First-principles data

When ordered Mg0.5Zn0.5Se in P3m1 is calculated with LDA (VWN), the reciprocal of the direction-averaged inverse hole effective mass is 0.307 m_e.

We ran r²SCAN on RbAu3S2 in C2/m (-1.5% uniaxial strain along [010]) and found that its reciprocal of the direction-averaged inverse hole effective mass is 0.395 m_e, its energy difference ΔE with respect to the unstrained lattice is 3.259 meV atom⁻¹ and its σ_uniaxial (tensile > 0) is -2.459 GPa.

We ran mBJ on Ta2O5 (tantalum pentoxide) in Pbam (remark: doubtful) and found that its reciprocal of the direction-averaged inverse hole effective mass is 5.438 m_e.

When Sc2Ge2Se5 in P-3m1 is calculated with rev-vdW-DF2, the reciprocal of the direction-averaged inverse hole effective mass is 0.732 m_e.

When ZnSiO3 (zinc metasilicate) in Imm2 (-2% biaxial strain in the (010) plane) is calculated with GGA-PBEsol, the reciprocal of the direction-averaged inverse hole effective mass is 0.996 m_e and the avg. in-plane stress (+ = tension) is -11.89 GPa.

When YScAl2O6 in P-3m1 is calculated with DFT-LDA, the reciprocal of the direction-averaged inverse hole effective mass is 1.124 m_e.

When Mo2SSe2Te in P2_1/m (-1.2% biaxial strain in the (001) plane) is calculated with LAK, the reciprocal of the direction-averaged inverse hole effective mass is 1.236 m_e.

When SiO2 (silica) in P6_322 (+2.4% biaxial strain in the (0001) plane) is calculated with revPBE (remark: doubtful), the reciprocal of the direction-averaged inverse hole effective mass is 1.597 m_e.

When K2PdF6 (potassium hexafluoropalladate(IV)) in Fm-3m is calculated with GGA-PBEsol (remark: doubtful), the reciprocal of the direction-averaged inverse hole effective mass is 4.879 m_e.

When InTaCl8 in P2 is calculated with GGA-PBE (remark: doubtful), the reciprocal of the direction-averaged inverse hole effective mass is 3.604 m_e.

We ran r²SCAN on sinoite (disilicon dinitride oxide) and found that its reciprocal of the direction-averaged inverse hole effective mass is 2.428 m_e.

When Hf3SnO8 in P-4m2 (at 6 GPa) is calculated with GGA-PBEsol, the reciprocal of the direction-averaged inverse hole effective mass is 1.468 m_e.

When LaLuAl2O6 in R32 is calculated with rSCAN (remark: doubtful), the reciprocal of the direction-averaged inverse hole effective mass is 0.969 m_e.

When YLuAl2O6 in P-3m1 is calculated with GGA-PBE, the reciprocal of the direction-averaged inverse hole effective mass is 1.252 m_e, the Voigt–Reuss–Hill shear modulus is 86.58 GPa, the VRH-averaged elastic modulus E is 223.1 GPa, the C11 is 256.2 GPa and the C12 is 114.6 GPa.

When ordered Ga0.4Al0.6Sb in I-4m2 (at 6 GPa) is calculated with r²SCAN, the reciprocal of the direction-averaged inverse hole effective mass is 0.200 m_e.

We ran r²SCAN on TiSiO4 (titanium orthosilicate) in P2 (-1.5% biaxial strain in the (001) plane, other dimensions held) (remark: doubtful) and found that its reciprocal of the direction-averaged inverse hole effective mass is 2.385 m_e.

When Al3P2As in P3m1 is calculated with GGA-PBEsol, the reciprocal of the direction-averaged inverse hole effective mass is 0.308 m_e.

When ordered InSe0.5S0.5 in P-3m1 is calculated with PBE+D3, the reciprocal of the direction-averaged inverse hole effective mass is 0.155 m_e, the Voigt–Reuss–Hill shear modulus is 15.29 GPa, the VRH-averaged elastic modulus E is 39.33 GPa, the C11 is 66.75 GPa and the C12 is 22.72 GPa.

We ran GGA-PBEsol on ordered Si0.5Ge0.5 in C2/c and found that its reciprocal of the direction-averaged inverse hole effective mass is 0.147 m_e.

When SnO2 (tin dioxide) in P4_2/nmc is calculated with GGA-PBEsol, the reciprocal of the direction-averaged inverse hole effective mass is 1.060 m_e.

We ran GGA-PBEsol on ordered Mg0.5Zn0.5O in Cm (remark: doubtful) and found that its reciprocal of the direction-averaged inverse hole effective mass is 0.926 m_e.

When a two-dimensional structure of MoSSe (+0.8% uniaxial strain in its plane, at right angles to a shortest lattice vector) is calculated with DFT-LDA, the reciprocal of the direction-averaged inverse hole effective mass is 0.652 m_e, the energy difference ΔE with respect to the unstrained lattice is 0.666 meV atom⁻¹ and the uniaxial stress as force per unit width (positive for tension) is 1.000 N/m.

When SrZnNF in P4/nmm is calculated with GGA-PBEsol (remark: doubtful), the reciprocal of the direction-averaged inverse hole effective mass is 0.729 m_e.

We ran TASK on MgCdHfGeO6 in R3 and found that its reciprocal of the direction-averaged inverse hole effective mass is 1.935 m_e.

We ran PBE+D3 on β-InSe in P63/mmc (-3% biaxial strain in the (0001) plane) and found that its reciprocal of the direction-averaged inverse hole effective mass is 0.223 m_e, its energy difference ΔE with respect to the unstrained lattice is 13.78 meV atom⁻¹ and its avg. in-plane stress (+ = tension) is -2.529 GPa. In experiments on unstrained InSe (γ, R3m), the hole mass is 0.17 m_e (along c, photoluminescence).

When Na6S5O in P31m (+1.2% biaxial strain in the (0001) plane) is calculated with RPBE (remark: doubtful), the reciprocal of the direction-averaged inverse hole effective mass is 3.042 m_e.

When ordered Sn0.5Si0.5O2 in P2 is calculated with DFT-LDA (remark: doubtful), the reciprocal of the direction-averaged inverse hole effective mass is 4.559 m_e.

We ran GGA-PBEsol on Sr2ZrTiO6 in P4/mmm (remark: doubtful) and found that its reciprocal of the direction-averaged inverse hole effective mass is 1.291 m_e.

We ran r2SCAN+rVV10 on ZrSi2O6 in C222 (remark: doubtful) and found that its reciprocal of the direction-averaged inverse hole effective mass is 1.915 m_e.

We ran r²SCAN on Y2Zr2O7 (yttrium zirconate) in Fd-3m (-2.4% biaxial strain in the (001) plane, other dimensions held) (remark: doubtful) and found that its reciprocal of the direction-averaged inverse hole effective mass is 0.849 m_e.

When ordered Sc0.5Ga0.5N in P3m1 (+5.4% shear strain between [11-20] and [0001]) is calculated with GGA-PBEsol, the reciprocal of the direction-averaged inverse hole effective mass is 0.964 m_e, the energy difference ΔE with respect to the unstrained lattice is 6.372 meV atom⁻¹ and the stress in shear is 2.941 GPa.

We ran DFT-LDA on a two-dimensional structure of TiBr2 (titanium dibromide) (remark: doubtful: the gap is so narrow that the bands may be inverted) and found that its reciprocal of the direction-averaged inverse hole effective mass is 1.751 m_e.